Ga2Li7 (P-3m1, #164) by DFT (PBE) -> magnetic moment 0.00 μB per atom
BaO3Ti (Amm2, #38) by DFT (r2SCAN) -> magnetic moment 0.00 μB per atom
CuF6Ga (P2_1/c, #14) by DFT (PBE) -> magnetic moment 0.00 μB per atom
Sr4CoO5 (R-3m) by r²SCAN+U -> magnetic moment 0.00 μB per atom
Cr3ReO6F2 (Cmmm) by DFT (r2SCAN) -> magnetic moment 0.00 μB per atom
CsPt4Sb2 (Cmmm, #65) by r²SCAN+rVV10 -> magnetic moment 0.00 μB per atom
CaCo2O5Sr (P1, #1) by r²SCAN+U -> magnetic moment 0.11 μB per atom
CeTi2O6 (C2/c) by DFT (r2SCAN) -> magnetic moment 0.00 μB per atom
GeMnN2 (P-4m2, #115) by DFT (PBEsol) -> magnetic moment 0.00 μB per atom
Na2Se (P4/nmm, #129) by r²SCAN+rVV10 -> magnetic moment 0.00 μB per atom
anticotunnite Li2S by r²SCANh -> magnetic moment 0.00 μB per atom
NaTlPdF6 (P-31c) by DFT (r2SCAN) -> magnetic moment 0.00 μB per atom